Calculated properties

crystal, space group, case, theory, CBM depth below vacuum [eV]
La2PdO2, I4/mmm, "(100) surface, 3.9 Å film", PBEsol, 2.4
α-TeO₂(101) surface, -, 4.1 Å thick layer, HSE06, 3.3
HgCdSeTe(11-20) surface, R3m, 8.9 Å thick layer, LDA, 4.6
AuLaAsH(11-20) surface, P3m1, 6.5 Å thick layer, PBEsol, 3.9